Computed values

4H-SiC(0001):OH, with a 1:1 ratio of OH to top-layer Si atoms, ordered monolayer of the silanetriol C12H25F3O3Si (O-H* + R-Si(OH)3 → O-Si(OH)2R* + H2O, R = 12,12,12-trifluorododecyl), 3.49 molecules per nm², 2 per cell
functional: rev-vdW-DF2
remark: this kind of calculation missed its lab check; on the hexagonally stacked one of this polytype's two terraces; the silanes aren't cross-linked
monolayer height, measured from the uncoated surface's highest atom to the molecules' highest atom with H omitted: 13.0 Å

K adsorbed on free-standing single-layer GaSe
functional: r²SCAN+rVV10 + SOC
remark: depends on the cell's size; such values missed their lab check
(0/1−) defect level above the top of the valence band: 2.25 eV
(0/1−) defect level below the bottom of the conduction band: 0.32 eV
Fermi-level position of the 0/-1 charge-state transition, with the vacuum level as zero: -3.81 eV

a-Ga-Zn-O (cation ratio Ga:Zn = 1:2), Zn atom (bonded to 4 O; 3.92 Å from the defect) at an O vacancy holding one H (charge +1; as H on metal; the missing O was bonded to 1 Ga and 2 Zn; nearest metals Ga at 1.7 Å, Zn at 1.9 Å, Zn at 3.3 Å, Zn at 3.3 Å and Ga at 3.3 Å)
functional: HSE06 on r²SCAN geometries
remark: such values missed their lab check; a learned potential made the glass
C_Q(⁶⁷Zn): 21.4 MHz

P42/nmc-phase Hf0.5Zr0.5O2(100) slab between two Ta-terminated TaN(111) contacts held at the same potential, 8 cation planes thick, ordered alloy, clamped to the polar phase's lattice, pseudocubic indices, fourfold axis in the plane along the polar phase's long axis, rock-salt TaN strained to fit the film, abrupt single-domain model
functional: LDA on r²SCAN+rVV10 geometries
remark: not checked against measurements; some inner layers became distorted; an electrode reconstructed; rough, as the potential in the film isn't linear
magnitude of the normal component of the electric field within the film: 0.3 MV/cm

a-Ga-Zn-O (cation ratio Ga:Zn = 1:5), Zn atom (bonded to 4 O; 2.81 Å from the defect) at an O vacancy holding one H (charge +1; as H on metal; the missing O was bonded to 1 Ga and 3 Zn; nearest metals Zn at 1.9 Å, Ga at 2.0 Å, Zn at 2.0 Å, Zn at 2.4 Å and Zn at 3.1 Å)
functional: LAK on r²SCAN geometries
remark: such values missed their lab check; a learned potential made the glass
C_Q(⁶⁷Zn): 17.2 MHz

V_O plus 2 N replacing 2 neighboring O, near the a-HfO2/a-In2O3 heterointerface, 1.0 Å into the amorphous HfO2 from interface 1
functional: HSE
remark: one site in one model; involves a charge at which two N have bonded as N2 or its anion
net magnetic moment (spin only) in charge state +4: 0.00 μB

rhombohedral BaO3Ti, As on the O site
functional: r²SCAN with HSE06 band edges
remark: an unsure finite-size correction; the host's gap is unsure; this method missed its lab check
(7+/5+) defect level above the top of the valence band: 0.99 eV
(7+/5+) defect level below the bottom of the conduction band: 2.97 eV

amorphous In-Zn oxide (In:Zn = 5:1), O atom (bonded to 3 In and 1 Zn; 3.41 Å from the defect) at interstitial H (charge -1; as a hydroxyl; nearest metals Zn at 2.2 Å, In at 2.3 Å, In at 2.6 Å, In at 2.8 Å and In at 3.4 Å)
functional: LAK on r²SCAN geometries
remark: such values missed their lab check; a learned potential made the glass; it may ionize in a larger cell; metals trap two of the electrons, and in HSE06 such forms are almost never as stable as charge +1
¹⁷O quadrupolar coupling constant C_Q: 2.19 MHz

thermal ALD of NiSi on Ni/Si-terminated NiSi(010) (axes b < a < c) from Ni(tmeda)Cl2, then Si3H8, doses: 10 Pa for 2 s then 100 Pa for 10 s, with 5 s purges, tmeda: tetramethylethylenediamine
functional: a mean-field microkinetic model on optB88-vdW//rev-vdW-DF2 (worse than guessing on published processes)
remark: this model missed its lab check; growth from the precursor alone may be false; the model has no sink for the precursor's carbon, so any that stays limits growth; some by-products' volatility is assumed; saturation is unsure, as dense layers rebuild the surface; self-limited growth, off the film's composition, with solid Si3N4 favoured; the amount may depend on the film's assumed reach
net areal density of Ni atoms added per cycle at 300 °C: 19 atoms/nm²
net areal density of Si atoms added per cycle at 300 °C: 38 atoms/nm²

HfO4Zr (Pc), complex formed by an O monovacancy and Ga on the Hf site, polar orthorhombic phase, Hf and Zr in alternate (001) planes, charge +2, spin 1/2, on the O site with 2 Hf and 1 Zr at a mean 2.11 Å, about C1 symmetry, nucleus: O with 2 Zr at 2.13 to 2.45 Å and 2 Hf at 2.18 to 2.25 Å, 2.79 Å from the atom with the most spin
functional: HSE
p-projected spin magnetization within the atom's PAW sphere: 0.027 electrons

(10-10) face of AlN whose topmost Al atoms each carry one NH2 and whose topmost N atoms each carry one H, band of the N-C stretch of CH3 bonded to N (mixed with the N-C stretch of CH2 bonded to C and N; C-C stretch of CH3 bonded to C; the highest in wavenumber of 3 such; one mode per cell) at the reacting site after the step N-H* + Hf(NEtMe)4 → N-Hf(NEtMe)3* + HNEtMe, 0.9 nm² cell
functional: GGA-PBEsol
remark: not checked against measurements; the product may have lower forms
IR intensity per cell with the field normal to the surface: 1.9 km/mol

In-Ga-Zn oxide (amorphous, 2:1:3 metal atomic ratio), O atom (bonded to 1 In and 3 Zn; to 1 In and 2 Zn without the defect; 2.95 Å from the defect) at interstitial H (charge -1; as H on metal; nearest metals Zn at 1.7 Å, Zn at 1.7 Å, Zn at 2.6 Å, Zn at 2.7 Å and Zn at 3.0 Å)
functional: r²SCAN
remark: not checked against measurements; a learned potential made the glass; usually not the lowest form at this charge; includes a lasting rearrangement of the glass; without the cell's charged background, about 0.2 eV higher per unit of positive charge; with the core hole its sign may differ
ΔEB(O 1s, initial state) with respect to the pristine-film O average: -0.11 eV
ΔEB(O 1s, initial state) with respect to the same site in the defect-free cell: 0.29 eV

densified non-crystalline SiO2, reaction Si-O + NH3 → Si-NH2 + H-O of one molecule with one Si-O bond, at one 1.65 Å bond picked for a low transition state, with the attacked Si bonded to 4 O, and the leaving O to 2 Si at an angle of 123° to the bond
functional: r²SCAN on r²SCAN+rVV10 geometries
remark: not checked against measurements; the glass is a bond-switching model
energy of the pre-reaction complex relative to the gas-phase molecule and the bare glass: -0.36 eV

calcium- and niobium-codoped wurtzite GaN, with 33.3% and 16.7% of cation sites occupied, respectively, stress-free, one quasi-random Ga24Ca16Nb8N48 cell, uniform polarization reversal through the layered hexagonal structure
functional: r²SCAN+rVV10
remark: not checked against measurements
barrier height for polarization switching: 115.1 meV per formula unit
energy offset of the reversed-polarization state from the starting state, without dopant migration: -14.1 meV per formula unit
½ΔP on switching, c-axis component: 107.9 μC cm⁻²

Si vacancy with 4 added H atoms near the Si4O5N2/Si(001) interface, 3.4 Å into the Si from interface 1
functional: HISS
remark: one site in one model; shallow levels aren't counted
equilibrium charge state for any Fermi level position in the Si gap: 0.00 e

wurtzite InN (P63mc), interstitial Fe, charge +2, 4 unpaired electrons, no free-carrier scattering, 1e20 defects/cm³
functional: r²SCAN + T-matrix and Boltzmann transport
remark: this method missed its lab check on dopants that give free carriers; the defect's scattering is probably a little low; leaves out scattering by the defect's spin or reorientation
mean defect-induced phonon scattering rate at 0.5 THz: 0.016 ns⁻¹
mean defect-induced phonon scattering rate at 1 THz: 0.33 ns⁻¹
mean defect-induced phonon scattering rate at 1.5 THz: 2.4 ns⁻¹
mean defect-induced phonon scattering rate at 2 THz: 17 ns⁻¹
mean defect-induced phonon scattering rate at 3 THz: 89 ns⁻¹
mean defect-induced phonon scattering rate at 4 THz: 89 ns⁻¹